{"formula": "H interstitial near the o-Hf0.5Zr0.5O2(100)/a-SiO2 interface", "case": "2.8 Å from interface 2 in a-SiO2, bonded to 1 O for q = +1 and to 1 Si + 1 Zr for q = -1", "xc": "HSE", "remark": "one site in one model; a metastable level; its depth differs with its charge; this method missed its lab check; includes rebonding", "vertical level above valence band of orthorhombic Hf0.5Zr0.5O2 (charge -1 to 0) [eV]": 0.08, "relaxation energy after the vertical transition (charge -1 to 0) [eV]": 2.26, "mass-weighted displacement ΔQ between the charge states (0/-1) [amu^½ Å]": 4.9}